When LiAu2F8 [#12] is calculated with r²SCAN+rVV10, the effective hole mass for density of states calculations is 8.6 m0, the 300 K effective density of valence-band states N_V is 6.3e+20 cm⁻³ and the splitting between the top valence band and the next same-spin band is 0.00 eV.
We ran r²SCAN+rVV10 on CaMo2O5(SeO3)2 [#2] and found that its effective hole mass for density of states calculations is 4.5 m0, its 300 K effective density of valence-band states N_V is 2.4e+20 cm⁻³ and its valence-band separation E_v1 − E_v2 is 0.17 eV.
When ZnMoTeO6 [P21212] is calculated with r²SCAN+rVV10, the effective hole mass for density of states calculations is 11 m0, the 300 K effective density of valence-band states N_V is 9.3e+20 cm⁻³ and the valence-band separation E_v1 − E_v2 is 0.00 eV.
We ran r²SCAN+U+rVV10 on C2H9N2O5PTi [#14] and found that its effective hole mass for density of states calculations is 4.7 m0, its 300 K effective density of valence-band states N_V is 2.5e+20 cm⁻³ and its valence-band separation E_v1 − E_v2 is 0.00 eV.
When TaWTeSe3 [#6] is calculated with r²SCAN+rVV10, the effective hole mass for density of states calculations is 5.5 m0, the 300 K effective density of valence-band states N_V is 3.2e+20 cm⁻³ and the splitting between the top valence band and the next same-spin band is 0.16 eV.
When Hg3ZrS2Cl6 [#14] is calculated with r²SCAN+rVV10, the effective hole mass for density of states calculations is 4.8 m0, the 300 K effective density of valence-band states N_V is 2.6e+20 cm⁻³ and the valence-band separation E_v1 − E_v2 is 0.00 eV.
When NaSeO2 [#13] is calculated with r²SCAN+rVV10, the effective hole mass for density of states calculations is 3.4 m0, the 300 K effective density of valence-band states N_V is 1.5e+20 cm⁻³ and the valence-band separation E_v1 − E_v2 is 0.00 eV.
We ran r²SCAN+rVV10 on GaS [C2/m] and found that its effective hole mass for density of states calculations is 2.4 m0, its 300 K effective density of valence-band states N_V is 9.2e+19 cm⁻³ and its valence-band separation E_v1 − E_v2 is 0.01 eV.